Simulation summary

DFT (r2SCAN) predicts that CoBiSe (cobalt bismuth selenide) [Pmn2₁] has a V/N of 19.8 Å³/atom.